{"formula": "tetragonal SrZn3In", "sg": "I4mm", "xc": "r²SCAN", "imaginary part of the interband dielectric function at 0.5 eV": 48, "imaginary part of the interband dielectric function at 0.75 eV": 31, "imaginary part of the interband dielectric function at 1 eV": 28, "imaginary part of the interband dielectric function at 1.25 eV": 23, "imaginary part of the interband dielectric function at 1.5 eV": 18, "imaginary part of the interband dielectric function at 2 eV": 19}
{"formula": "orthorhombic CaAu10Ga2", "sg": "Fmmm", "xc": "r²SCAN", "worst-axis ρ0λ [×10⁻¹⁶ Ω m²]": 22.0}